Task: estimate the r2SCAN result for hexagonal FePdS2 (space group #187) (-3% [0001] uniaxial strain) (remark: doubtful).
Answer: energy relative to the unstrained cell 17.33 meV/atom and uniaxial stress, positive in tension -11.86 GPa